crystal; symmetry; system; functional; result; experiment
GeSiC; No. 119; -; LDA; average DOS within approximately ±0.4 eV of the Fermi level 0.144 states/eV per atom; -
TiAu2; No. 139; -; r²SCAN; "average DOS within approximately ±0.4 eV of the Fermi level 0.512 states/eV per atom; spin polarization near the Fermi level 43.23 %; maximum site-projected spin moment 0.451 μB"; -
Co2ZrSi2; No. 139; -; LDA; average DOS within approximately ±0.4 eV of the Fermi level 0.598 states/eV per atom; -
CoAgPtNiAl4; No. 25; superlattice, 2/2 stacking; rVV10; average DOS within approximately ±0.4 eV of the Fermi level 0.421 states/eV per atom; -
HfZrCSe; No. 187; -; N12; average DOS within approximately ±0.4 eV of the Fermi level 0.208 states/eV per atom; -
HfZr3Ti3In; No. 156; superlattice, 2/2 stacking; HSE06; average DOS within approximately ±0.4 eV of the Fermi level 0.660 states/eV per atom; -
CaTiSb2; No. 166; -; r²SCAN; average DOS within approximately ±0.4 eV of the Fermi level 0.401 states/eV per atom; -
TaNbS4; No. 156; superlattice, 4/4 stacking; optB86b-vdW; average DOS within approximately ±0.4 eV of the Fermi level 0.560 states/eV per atom; -
Zr2TaVN2; No. 99; -; PBEsol; average DOS within approximately ±0.4 eV of the Fermi level 0.468 states/eV per atom; -
Y2NiRh; Pmmn; 2 + 2 superlattice; r2SCAN+rVV10; average DOS within approximately ±0.4 eV of the Fermi level 0.460 states/eV per atom; -
Ti2Sn; P63/mmc; -; AM05; average DOS within approximately ±0.4 eV of the Fermi level 0.961 states/eV per atom; -
FeCo2Ir2ZnGa2; P4/mmm; 2 + 2 superlattice; vdW-DF2; "average DOS within approximately ±0.4 eV of the Fermi level 0.505 states/eV per atom; spin polarization near the Fermi level -2.61 %; maximum site-projected spin moment 2.723 μB"; -
TaNbAu8Ag2; No. 123; superlattice, 2/2 stacking; r²SCAN; average DOS within approximately ±0.4 eV of the Fermi level 0.441 states/eV per atom; -
Ba4ZnCd; No. 123; superlattice, 1/1 stacking; PBEsol; average DOS within approximately ±0.4 eV of the Fermi level 0.999 states/eV per atom; -
TiV3; P4/nmm; -; r²SCAN; average DOS within approximately ±0.4 eV of the Fermi level 1.598 states/eV per atom; -
Al2PSb; No. 166; -; WC; average DOS within approximately ±0.4 eV of the Fermi level 0.366 states/eV per atom; -
D03 Fe3Ga; -; -; r²SCAN; "average DOS within approximately ±0.4 eV of the Fermi level 0.747 states/eV per atom; spin polarization near the Fermi level -53.37 %; maximum site-projected spin moment 2.513 μB"; ordered moment = 2.18 μB (for Fe, 298 K, site D)
MoWB2O8; P-4; 1 + 1 superlattice; r²SCAN; "average DOS within approximately ±0.4 eV of the Fermi level 0.237 states/eV per atom; spin polarization near the Fermi level 79.93 %; maximum site-projected spin moment 1.401 μB"; -
TaMo3; No. 225; -; r²SCAN; average DOS within approximately ±0.4 eV of the Fermi level 0.478 states/eV per atom; -
Sc2HfZrN4; No. 123; superlattice, 1/1 stacking; optB88-vdW; average DOS within approximately ±0.4 eV of the Fermi level 0.224 states/eV per atom; -
Cu4SnGeS2Te4; Pmn21; 2 + 2 superlattice; PBEsol; average DOS within approximately ±0.4 eV of the Fermi level 0.290 states/eV per atom; -
HfZrCu2Ga2; No. 164; superlattice, 1/1 stacking; HSE06; average DOS within approximately ±0.4 eV of the Fermi level 0.490 states/eV per atom; -
TiCrAu10; No. 47; superlattice, 1/1 stacking; r²SCAN; "average DOS within approximately ±0.4 eV of the Fermi level 0.493 states/eV per atom; spin polarization near the Fermi level 19.85 %; maximum site-projected spin moment 3.894 μB"; -
CdSe; No. 194; -; PBEsol; average DOS within approximately ±0.4 eV of the Fermi level 0.134 states/eV per atom; -